DFT results

| Formula | Case | Functional | Remark | Result |
|---|---|---|---|---|
| Ru (0001), bare | reaction Ru(chd)(CO)3 → C9H7O3Ru* + H* (by C-H scission; Ru(chd)(CO)3 = tricarbonyl(1,3-cyclohexadiene)ruthenium) at a full inhibitor layer of butanal (bound by butanal → C4H7O* + ½ H2; 3.8 per nm²), A = 1.57 nm² per cell | r2SCAN+rVV10 | not checked against measurements; a product has no bond to the surface, and might desorb; the inhibitors move aside, over an unknown barrier | reaction energy (from the separated reactants to the adsorbed products) 0.34 eV |
| *Al(CH₃)₂Cl → *Al(CH₃)₂ + *Cl over Mo(321) | - | rev-vdW-DF2 | this method puts whole depositions too far uphill | reaction energy (each species adsorbed separately) -0.66 eV |